At the DSH level, AgAlSiTe4 in I-4 shows a calculated widest gap near the Fermi level of 2.041 eV and a calculated gap between filled and empty levels of 2.041 eV. According to DFT-PBEsol, Cu4NiAgAl6 in I4/mmm has a density of states within about 0.4 eV of the Fermi level of 0.225 states/eV per atom. At the HISS level, a two-dimensional (2D) nanosheet of Ga$_{2}$S$_{3}$ (gallium(III) sulfide) in Cmc2$_{1}$, orthorhombic (2-layer-thick film) shows an electron affinity of 4.35 eV. According to SevenNet-l3i5 (machine-learned potential), a (10-10)-oriented Mg$_{6}$IrPd$_{2}$ surface in P-3m1, trigonal (slab thickness = 7.9 Å) has a surface energy of 0.82 J/m2. At the optPBE-vdW level, a (110)-oriented ScAg$_{8}$Zn$_{2}$ surface in C2/m, monoclinic (slab thickness = 11.9 Å) shows a density of states within about 0.2 eV of the Fermi level of 0.437 states/eV per atom. According to DFT-r2SCAN, a neutral Al-site vacancy (VAl) (next to 4 P) in GaAl$_{3}$P$_{3}$Sb in P3m1, trigonal (vs. pure elements, 32 atoms/cell) has a defect formation energy of 4.27 eV. According to DFT-HSE06, a (010)-oriented Zr$_{5}$C$_{4}$N surface in Immm, orthorhombic (slab thickness = 4.6 Å) has a work function of 2.56 eV. According to DFT-HSE06, an Au substitutional on Pt (AuPt) in CaYPt$_{2}$ in Fm-3m, cubic (1 out of 16) (remark: doubtful) has a substitution energy of 0.80 eV. According to optPBE-vdW, a (10-11)-oriented ScPt$_{3}$Ga$_{3}$ surface in R-3, rhombohedral (slab thickness = 11.0 Å) has a work function of 4.59 eV. At the LDA+U level, Y$_{2}$VAsO$_{8}$ in I-4m2, tetragonal shows a mean electron mass of 2.17 m_e. At the DFT-r2SCAN level, a neutral Se vacancy (4-fold site) in Rb2Se5 in C2/m (28-atom cell) shows a mean outward shift of the defect site's first shell of neighbours of 0.226 Å and a largest shift of a host atom of 1.383 Å. According to DFT-PBEsol, a neutral Al vacancy (next to 1 As and 3 P) in Ga2AlP2As in P3m1 (36-atom cell) (remark: doubtful) has a net spin moment of the cell of 0.230 μB and a largest spin moment on one atom of 0.020 μB.